- H atom loss from gaseous SbH2(NiPr2) to form SbH(NiPr2): PBE0-D3(BJ)//ωB97X-D3(BJ) (remark: not checked against measurements) bond dissociation energy D_0 2.49 eV
- Mo(110)-(2×1) with 0.5 ML of O in threefold hollow sites, Si atom (in C8H21N2Si; bonded to H and 2 N, and to O of the surface) of reacted SiH2(NEt2)2 (split into C8H21N2Si (on O) and H (on Mo)), adsorption density 0.55 nm⁻²: r2SCAN ΔSCF on r2SCAN+rVV10 geometries (remark: not checked against measurements; other products may be lower) core-level Si 2p3/2 binding-energy shift (relative to Si bonded to 2 H and 2 N in gaseous SiH2(NEt2)2, after adding the adsorbate-free surface's work function) 0.22 eV, initial-state part of the Si 2p3/2 shift (relative to Si bonded to 2 H and 2 N in gaseous SiH2(NEt2)2, after adding the adsorbate-free surface's work function) 1.87 eV, final-state (screening) part of the Si 2p3/2 shift (relative to Si bonded to 2 H and 2 N in gaseous SiH2(NEt2)2, after adding the adsorbate-free surface's work function) -1.65 eV
- zinc-blende SiGe (F-43m), interstitial Mn, an ordered alloy, charge +1, spin 2, about C3v symmetry, nucleus: Si with 4 Ge at 2.39 to 2.46 Å and 1 Mn at 2.52 Å, 2.52 Å from the atom with the most spin, mean of 3 alike: PBEsol on HSE06 geometries spin-up minus spin-down electron count in the atom's Voronoi cell 0.060 electrons
- the gas-phase dissociative ionization e⁻ + PdF(hfac) → Pd(hfac) + F⁺ + 2 e⁻, hfac: hexafluoroacetylacetonato: PBE0-D3(BJ)//ωB97X-D3(BJ) (remark: not checked against measurements) thermochemical threshold at 0 K 20.56 eV
- monoclinic zirconium oxide (#14), Cl(O)-Hf(Zr) complex, charge 0, spin 1/2, on the O site with 3 Zr at a mean 2.09 Å, about C1 symmetry, nucleus: Zr with 7 O at 2.03 to 2.32 Å, 4.02 Å from the atom with the most spin: HSE06 spin-up minus spin-down electron count in the atom's Voronoi cell 0.023 electrons, integrated s spin density inside the atomic PAW sphere 0.001 electrons, d contribution to the site's PAW-sphere spin magnetisation 0.018 electrons
- a-InGaZnO (In:Ga:Zn = 5:1:6), Zn atom (bonded to 5 O; to 4 O without the defect; 3.78 Å from the defect) at interstitial H (charge -1; as a hydroxyl; nearest metals Zn at 2.3 Å, Zn at 2.6 Å, In at 2.7 Å, In at 2.9 Å and In at 2.9 Å): HSE06 on r2SCAN geometries (remark: such values missed their lab check; a learned potential made the glass; it may ionize in a larger cell; metals trap two of the electrons, and in HSE06 such forms are almost never as stable as charge +1; includes a lasting rearrangement of the glass; the sign means little, as η is near 1) ⁶⁷Zn C_Q 18.8 MHz
- amorphous In-Ga-Zn oxide (In:Ga:Zn = 3:1:2), Zn atom (bonded to 4 O; 3.05 Å from the defect) at an O vacancy with one H 4.0 Å away (charge -1; as H on metal; the missing O was bonded to 2 In and 2 Zn; the metals nearest to the vacant site are In at 1.3 Å, In at 1.7 Å, In at 2.8 Å, Zn at 3.8 Å and Ga at 3.8 Å): r2SCAN (remark: not checked against measurements; a learned potential made the glass; metals trap two of the electrons, and in HSE06 such forms are almost never as stable as charge +1; without the cell's charged background, about 0.2 eV higher per unit of positive charge; with the core hole its sign may differ) ΔEB(Zn 1s, initial state) with respect to the pristine-film Zn average -0.26 eV, defect-induced initial-state shift in the Zn 1s binding energy of the same atom -0.02 eV
- β-Ga2O3 (C2/m), Re on Ga's site, charge +1, spin 3/2, on the Ga site with 6 O at a mean 2.00 Å, about Cs symmetry, nucleus: Re with 6 O at 2.00 to 2.06 Å, part of the defect and with the most spin: r2SCAN on HSE06 geometries spin-up minus spin-down electron count in the atom's Voronoi cell 2.256 electrons